According to PET-OMAD-S (machine-learned potential), WTa4C5 in R3m (remark: doubtful: it relaxed to a cell whose proportions differ from the given one's by over 8%) has a min. optical phonon freq. at Γ (imag. as negative) of 53.08 cm-1.

At the SevenNet-0 (machine-learned potential) level, ZrTiNi2Ge2 in Pmn21 shows a min. optical phonon freq. at Γ (imag. as negative) of 79.12 cm-1.

According to DFT-LDA, K2CaI4 in I4/mmm has a min. optical phonon freq. at Γ (imag. as negative) of -35.01 cm-1.

At the GGA-PBEsol level, Zr4FeIr3 in I4/mmm shows a min. optical phonon freq. at Γ (imag. as negative) of 65.54 cm-1.

At the SevenNet-l3i5 (machine-learned potential) level, RbZn2I5 in C2 shows a min. optical phonon freq. at Γ (imag. as negative) of 17.20 cm-1.

At the r2SCAN+D3(BJ) level, C10H12Br2CuN4O2 in P-1 (4 GPa) shows a min. optical phonon freq. at Γ (imag. as negative) of 54.36 cm-1.

At the GGA-PBEsol level, BaAg2TlSe4 in I-42m shows a min. optical phonon freq. at Γ (imag. as negative) of 34.92 cm-1.

According to AM05, SrPtBr6 in R-3 has a min. optical phonon freq. at Γ (imag. as negative) of 53.26 cm-1.

At the r²SCAN level, Sr2MgGeN in P21/m shows a min. optical phonon freq. at Γ (imag. as negative) of 29.75 cm-1.

At the GGA-PBEsol level, MnTiMoCo in P4mm shows a min. optical phonon freq. at Γ (imag. as negative) of 164.6 cm-1.

According to rVV10, C50H56F4N4O2 in P-1 has a min. optical phonon freq. at Γ (imag. as negative) of 27.51 cm-1.

According to MACE-MPA-0 (machine-learned potential), Co6PdNi5 in Immm has a min. optical phonon freq. at Γ (imag. as negative) of 128.5 cm-1.

According to CHGNet 0.3.0+D3(BJ) (machine-learned potential), urea (CH4N2O) in P-421m (4 GPa) has a min. optical phonon freq. at Γ (imag. as negative) of -90.69 cm-1.

At the r²SCAN level, Au2HgSiS2Se2 in Fmm2 shows a min. optical phonon freq. at Γ (imag. as negative) of -33.68 cm-1.

At the MACE-MPA-0 (machine-learned potential) level, KLaHf2O6 in Amm2 shows a min. optical phonon freq. at Γ (imag. as negative) of -30.81 cm-1.

At the rVV10 level, C9H10P2 in P21 shows a min. optical phonon freq. at Γ (imag. as negative) of 33.59 cm-1.

According to rVV10, C3H6N2S in P21/c (0.5 GPa) has a min. optical phonon freq. at Γ (imag. as negative) of 19.33 cm-1.

According to HSE06+D3(BJ), C30H32N2O2 in P-1 (remark: doubtful: the cell isn't fully relaxed) has a min. optical phonon freq. at Γ (imag. as negative) of 38.93 cm-1.

According to MACE-MPA-0 (machine-learned potential), CaCuPH in P63mc has a min. optical phonon freq. at Γ (imag. as negative) of 70.93 cm-1.

According to HSE, HfTiNi in Pnma has a min. optical phonon freq. at Γ (imag. as negative) of 78.29 cm-1.

At the GGA-PBEsol level, IrAu7 in Fm-3m shows a min. optical phonon freq. at Γ (imag. as negative) of 61.36 cm-1.

At the GGA-PBEsol level, Ba3GeO5 in P-43m shows a min. optical phonon freq. at Γ (imag. as negative) of 52.38 cm-1.

According to PET-OMat-S (machine-learned potential), V7Mo2 in C2/m has a min. optical phonon freq. at Γ (imag. as negative) of 74.91 cm-1.

At the GGA-PBEsol level, MgAuSb in F-43m ((001) in-plane biaxial strain of -2%) shows a min. optical phonon freq. at Γ (imag. as negative) of 126.9 cm-1.